Calculated properties

AlKTe$_2$ [Immm] was studied in r2SCAN, where its energy relative to the C2/c structure equals 52.64 meV/atom.